Computed values

DFT (PBEsol) gives the (100) beta-AlGaO$_3$ surface (11.8 Å film) an electron affinity of 3.93 eV.

DFT (PBE) predicts that the (0001) surface of hexagonal La2O3 (space group P-3m1) (18.1 Å film) has an electron affinity of 1.43 eV. As measured, La2O3 (P-3m1) has an electron affinity of 1.9 eV.